Calculated properties

Formula	Space group	System	Method	Remark	Result
InGaZnO4	P2/m	Zn on Ga's site next to Zn on Ga's site, with its cations ordered, in its lowest form at each charge	DFT-HSE06	not checked against measurements	relaxation volume (charge -1, Fermi level at the valence band top) 6.0 Å³; relaxation volume (charge -1, Fermi level at the conduction band bottom) 2.3 Å³
amorphous Al2O3 with 7.2 OH per nm²	-	reaction C5H7O2* + H* → Hacac at a full inhibitor layer of acetylacetone (enol) (bound by Hacac + OH* → C5H7O2* + H2O; 3.6 per nm²), 1.11 nm² cell	transition-state theory on r²SCAN+rVV10	this method missed its lab check on layers' densities and losses; one patch of a glass that a learned potential made; the loss may only thin the layer; the slab has a lower form	log10 of the net rate per site in s⁻¹, ignoring competing reactions (150 °C) 1.0; log10 of the net rate per site in s⁻¹, ignoring competing reactions (250 °C) 3.4; log10 of the net rate per site in s⁻¹, ignoring competing reactions (350 °C) 5.0; log10 of the net rate per site in s⁻¹, ignoring competing reactions (450 °C) 6.1